* ZnCdS2 in P-4m2: Stillinger-Weber (force field) energy of mixing from ZnS and CdS in the F-43m structure 18.29 meV/atom
* CdS₄Zn₃ in P-43m, cubic: TPSS energy of mixing from ZnS and CdS in the F-43m structure 15.74 meV/atom
* Cd₃S₄Zn in P-43m, cubic: SevenNet-l3i5 (machine-learned potential) energy of mixing from ZnS and CdS in the F-43m structure 8.491 meV/atom